Computed values

formula	system	functional	remark	thermodynamically stable charge state for all Fermi levels in the gap of bixbyite In2O3 [e]
interstitial H near the interface of amorphous Al2O3 on bixbyite In2O3(001)	0.6 Å into the amorphous Al2O3 from interface 2, bonded to 1 O at charge +1, bonded to 2 Al at charge -1	DFT (r2SCAN)	one site in one model; shallow levels aren't counted	1